DFT results

Sc2InGaO6 (R3) / MS2 (remark: doubtful: it includes the strain energy of another functional's geometry) / ΔH_mix relative to ScInO3 (R32) and ScGaO3 (R32) -2.019 meV atom⁻¹